Formula  Space group  Case  Method  Remark  Result
NiAl2  I4/mmm  (100) surface, 10.0 Å film  HSE03  -  theoretical band-gap energy 0.00 eV
cubic Co$_{21}$B$_{6}$Sn$_{2}$  Fm-3m, No. 225  substitutional Mn impurity at the Co site (Mn$_{Co}$) (12-fold site), 1 of 21 replaced  DFT-PBEsol  -  ΔE$_{sub}$ 0.00 eV
SnGe2SiSe8  P2  -  DFT-HSE06  -  average distance from Se to its 2 nearest neighbors 2.392 Å
2H beta-GaSe  -  substitutional Rh impurity at the Se site (Rh$_{Se}$), 1 of 16 replaced  rMS-RPBEl  doubtful: the moment doesn't fit the electron count, so bands are partly filled on this k-mesh  total magnetization of the cell 0.557 Bohr magnetons; maximum spin magnetic moment on a single atom 0.041 Bohr magnetons
monoclinic CoCu$_{4}$Al$_{5}$  C2/m, No. 12  (100) facet, 15.0 Å thick  HISS  -  vacuum work function 4.11 eV
tetragonal CaAg$_{5}$In  I-4m2, No. 119  neutral In vacancy defect (Vac$_{In}$), supercell size: 28 atoms  DFT (LDA)  -  electronic density of states near the Fermi level (within about 0.4 eV) 0.350 states/eV per atom
monoclinic Ti$_{4}$Ta$_{2}$C$_{5}$  C2/m, No. 12  (110) facet, 4.4 Å thick  PET-OMAD-S (machine-learned potential)  -  surface energy γ 3.07 J/m2
tetragonal Pd$_{8}$Cu  I4/mmm, No. 139  (110) facet, 17.3 Å thick  DFT (LDA)  doubtful: it includes the strain energy of another functional's geometry  surface energy γ 2.20 J/m2
AlB2-type MgB$_{2}$  P6/mmm, No. 191  substitutional Ga impurity at the B site (Ga$_{B}$), 1 of 48 replaced  HSEsol  -  electronic density of states near the Fermi level (within about 0.4 eV) 0.184 states/eV per atom
tetragonal LaCuOTe  P4/nmm, No. 129  neutral O vacancy defect (Vac$_{O}$), 32-atom supercell, referenced to the pure elements  DFT-r2SCAN  -  formation energy E$_{f}$ 6.64 eV
chalcopyrite CdGeP$_{2}$  -  substitutional Ni impurity at the Ge site (Ni$_{Ge}$), 1 of 8 replaced  LDA+U  -  total magnetization of the cell 2 Bohr magnetons; maximum spin magnetic moment on a single atom 0.787 Bohr magnetons
orthorhombic Ta$_{5}$Ru$_{6}$Ni  Immm, No. 71  -  SevenNet-l3i5 (machine-learned potential)  doubtful: it relaxed to a cell whose proportions differ from the given one's by over 8%  cell volume per atom 15.5 Å3/atom
rhombohedral RhPt$_{3}$  R-3m, No. 166  -  BEEF-vdW  doubtful: it includes the strain energy of another functional's geometry  ΔH$_{f}$ 0.02 eV per atom
triclinic AuGaTe$_{3}$  P-1, No. 2  (010) facet, 12.8 Å thick  HISS  doubtful: it includes the strain energy of another functional's geometry  surface energy γ 0.13 J/m2
Na2TlBiI6  R3  neutral I vacancy (site 2 of 2), 30-atom cell, from the pure elements  DFT-PBEsol  doubtful: it includes the strain energy of another functional's geometry  formation energy E$_{f}$ 1.97 eV
Li2TlAsI6  R-3  -  DFT-HSE06  -  theoretical smallest valence-to-conduction band gap at the same k-point 2.687 eV; hole effective mass (harmonic mean over directions) 0.546 m_0